First-principles data

According to HSE06-D3(BJ) on r²SCAN+rVV10 geometries, one Cl atom on free-standing monolayer h-BN with a single N vacancy (the relaxed defect's two sides differ, and one is called the upper, where it lands from below) has a calculated gap between the filled and empty levels at Γ (in a periodic sheet of 71 atoms) of 5.02 eV. According to r²SCAN+rVV10, single H atom on free-standing 1H-WS2 (monolayer), two S vacancies, one per face, at the shortest possible distance (translocation transition state) has a calculated gap between the filled and empty levels at Γ (in a periodic sheet of 79 atoms) of 0.46 eV.